DFT results

SCAN run on ordered Si0.5Ge0.5 (#44), (0 1 0) face, H-capped slab of thickness 19.4 Å finished: conduction band minimum below the vacuum level = 3.95 eV
LDA run on ScCu2AlO4 (#164) finished: mean atomic volume = 11.0 Å³/atom
PBE run on LaSH (#129), (1 0 0) face, 8.1 Å thick layer finished: ionization potential (IP) = 4.16 eV
PBE run on Sc4InN5 (Immm), neutral N interstitial, 30-atom cell, from the pure elements finished: E_f = 3.52 eV
PBEsol run on ordered Cd0.5Hg0.5Te (#156), (11-20) face, 6.9 Å thick layer finished: nearest-neighbor distance averaged over all atoms = 2.766 Å, film thickness measured between the outermost atomic centers = 4.972 Å, shortest interatomic distance d_min = 2.746 Å
r2SCAN run on HfSnS4 (#74) finished: length of lattice vector a = 7.302 Å, unit-cell parameter b = 7.347 Å, lattice constant c = 10.50 Å
PBE run on TaNb2CN2 (#156), Sn_Nb (next to 3 C and 3 N), 1 out of 8 finished: density of electronic states g(E) within roughly 0.4 eV on either side of the Fermi level = 0.413 states/eV per atom
HSE06 run on InScGaAlO6 (Cm) finished: calculated band gap = 4.49 eV
PBEsol run on MnO2 (manganese dioxide), (100)-cut slab, roughly 9 angstroms thick (remark: not the ground state) finished: magnetic moment per atom = 1.00 Bohr magnetons per atom
PBEsol run on Pb6TeSe2S3 (#12) finished: average nearest-neighbor distance around Te (CN = 6) = 3.154 Å, average nearest-neighbor distance around Se (CN = 6) = 3.063 Å
r2SCAN+D3(BJ) run on HfSSe (#11) finished: calculated largest gap near EF = 1.045 eV, calculated electronic gap between occupied and empty levels = 1.045 eV
PET-OMAD-S (machine-learned potential) run on Ca2Au2Pb (#127), (1 0 0) face, 7.9 Å thick layer finished: surface energy γ = 0.77 J m⁻²
PBE run on TiO2 (titania), (001)-cut slab, roughly 9 angstroms thick finished: conduction band minimum below the vacuum level = 3.89 eV
SevenNet-l3i5 (machine-learned potential) run on ordered Cd0.75Zn0.25Te (#215), Au_Zn, 1 out of 4 finished: energy of substitution = 1.03 eV
r2SCAN+rVV10 run on In2AuSb3 (#44), (0 1 0) face, 7.0 Å thick layer finished: calculated band gap = 0.00 eV
PBE run on Ba2TiNbO6 (#123) finished: mean atomic volume = 13.6 Å³/atom